At the MVS level, a Te substitutional on Mg in MgSiO3 perovskite (sublattice concentration 1/8) shows a calculated E_LUMO − E_HOMO of 2.713 eV.

At the DFT-HSE06 level, a Mo substitutional on Fe in LiLa2FeO6 (R-3) (sublattice concentration 1/4) (remark: not the ground state) shows a calculated E_LUMO − E_HOMO of 1.464 eV, a total spin magnetic moment of the cell of 8 μB and a max. atomic spin moment m_s of 2.828 μB.

According to HSE06+D3(BJ), a B substitutional on Hg in cinnabar-type HgSe (P3_221) (8.33% B substitution) has a calculated E_LUMO − E_HOMO of 0.000 eV.

At the rVV10 level, a P substitutional on S (next to 3 Pt) in Sn2PtS2Se4 (P3m1) (sublattice concentration 1/8) shows a calculated E_LUMO − E_HOMO of 0.000 eV.

At the DFT-HSE06 level, a P substitutional on Fe in rhombohedral BiFeO3 (R3c) (sublattice concentration 1/6) shows a calculated E_LUMO − E_HOMO of 2.049 eV, a total spin magnetic moment of the cell of 3 μB and a max. atomic spin moment m_s of 4.072 μB.

According to DFT-r2SCAN, a Pb substitutional on Ru in RuAl2 (I4/mmm) (6.25% Pb substitution) has a calculated E_LUMO − E_HOMO of 0.000 eV.

According to BEEF-vdW, a neutral Si-site vacancy (site 2 of 3) in GeSi5 (P2/c) (calculated in a cell of 48 atoms) has a calculated E_LUMO − E_HOMO of 0.000 eV.

According to DFT-r2SCAN, a S substitutional on Sb in InSb (P3m1) (sublattice concentration 1/18) has a calculated E_LUMO − E_HOMO of 0.000 eV.

At the r2SCAN+rVV10 level, a Ti substitutional on Hf in HfSe (I4_1md) (sublattice concentration 1/18) shows a calculated E_LUMO − E_HOMO of 0.000 eV.

According to DFT-HSE06, a neutral Ra vacancy in Ra2LaOsO6 (Fm-3m) (30-atom cell) (remark: not the ground state) has a calculated E_LUMO − E_HOMO of 0.214 eV, a total spin magnetic moment of the cell of 7 μB and a max. atomic spin moment m_s of 1.639 μB.

At the vdW-DF level, a Mn substitutional on Cd in cinnabar-type CdTe (sublattice concentration 1/12) shows a calculated E_LUMO − E_HOMO of 0.199 eV.

At the DFT-HSE06 level, a Sb substitutional on S (site 1 of 3) in Zn8S3Se4Te (Pm) (sublattice concentration 1/6) shows a calculated E_LUMO − E_HOMO of 0.000 eV.

At the PBEsol0 level, a Sb substitutional on S (next to 2 Be) in BeHgZnS3 (Imm2) (sublattice concentration 1/15) shows a calculated E_LUMO − E_HOMO of 1.373 eV, a total spin magnetic moment of the cell of 1 μB and a max. atomic spin moment m_s of 0.177 μB.

According to AM05, Mn substituting for Si in Mg2SiO4 (P-3m1) (1 in 6) has a calculated E_LUMO − E_HOMO of 0.475 eV.

According to DFT-HSE06, a Sb substitutional on Te (site 2 of 3) in SnSiTe3 (P-1) (sublattice concentration 1/18) has a calculated E_LUMO − E_HOMO of 0.000 eV.

At the DFT-r2SCAN level, a neutral In vacancy (site 4 of 5) in In5AlN5As (P3m1) (36-atom cell) shows a calculated E_LUMO − E_HOMO of 0.000 eV.

According to vdW-DF2, Ca2Cr2O5 (Cm) (remark: not the ground state) has a calculated E_LUMO − E_HOMO of 0.000 eV.

At the r2SCAN0 level, Ba2CdPoO6 (Fm-3m) shows a calculated E_LUMO − E_HOMO of 2.235 eV.

At the optB88-vdW level, an In substitutional on Ge in GeTe2 (I-42d) (25% In substitution) shows a calculated E_LUMO − E_HOMO of 0.000 eV.

According to DFT-HSE06, a Ru substitutional on Rh in KSrRhH6 (F-43m) (sublattice concentration 1/8) has a calculated E_LUMO − E_HOMO of 1.940 eV, a total spin magnetic moment of the cell of 1 μB and a max. atomic spin moment m_s of 0.947 μB.

At the DFT-HSE06 level, a Sb substitutional on Cd in Ag2CdSiSSe3 (Cm) (sublattice concentration 1/4) shows a calculated E_LUMO − E_HOMO of 0.000 eV.

At the HISS level, a Bi substitutional on S (site 2 of 3) in SnGeS3 (P2_1/c) (sublattice concentration 1/24) shows a calculated E_LUMO − E_HOMO of 1.171 eV, a total spin magnetic moment of the cell of 1 μB and a max. atomic spin moment m_s of 0.242 μB.

According to DFT-HSE06, a neutral In-on-P antisite defect (site 2 of 3) in In2PSb (P3m1) (calculated in a cell of 36 atoms) (remark: doubtful: the moment doesn't fit the electron count, so bands are partly filled on this k-mesh) has a calculated E_LUMO − E_HOMO of 0.000 eV, a total spin magnetic moment of the cell of 1 μB and a max. atomic spin moment m_s of 0.133 μB.

According to DFT-HSE06, a Pt substitutional on Au (site 1 of 3) in ScAu3O6 (P-1) (sublattice concentration 1/9) has a calculated E_LUMO − E_HOMO of 1.501 eV, a total spin magnetic moment of the cell of 1 μB and a max. atomic spin moment m_s of 0.540 μB.

According to DSH, a neutral Al-site vacancy (site 2 of 3) in InGaAl3N5 (Cm) (calculated in a cell of 30 atoms) has a calculated E_LUMO − E_HOMO of 1.319 eV, a total spin magnetic moment of the cell of 3 μB and a max. atomic spin moment m_s of 0.626 μB.

According to DFT-HSE06, a Se substitutional on O in Li2CuO2 (C2/m) (sublattice concentration 1/12) has a calculated E_LUMO − E_HOMO of 1.975 eV, a total spin magnetic moment of the cell of 6 μB and a max. atomic spin moment m_s of 0.717 μB.

According to DFT-HSE06, a C substitutional on Se (site 1 of 2) in epsilon-InSe (P-6m2) (sublattice concentration 1/16) has a calculated E_LUMO − E_HOMO of 0.623 eV.

According to r2SCAN+D3(BJ), As substituting for Se (site 5 of 5) in In3Ga5Se5S3 (P3m1) (1 in 15) has a calculated E_LUMO − E_HOMO of 0.000 eV.

At the evGW@r2SCAN level, a neutral Sc-site vacancy (6-fold site) in Sc3Al3N2O6 (C2/m) (calculated in a cell of 28 atoms) shows a calculated E_LUMO − E_HOMO of 2.068 eV.

According to HSE06+D3(BJ), a Sb substitutional on As (site 3 of 3) in TeAs2 (P-3m1) (sublattice concentration 1/42) has a calculated E_LUMO − E_HOMO of 0.000 eV.

At the DFT-HSE06 level, a neutral In-on-P antisite defect (next to 1 Al and 3 In) in InAl3P3As (R3m) (calculated in a cell of 32 atoms) shows a calculated E_LUMO − E_HOMO of 0.000 eV.

According to DFT (LDA), a P substitutional on Sb (site 2 of 3) in InGa3AsSb3 (Pm) (sublattice concentration 1/12) has a calculated E_LUMO − E_HOMO of 0.000 eV.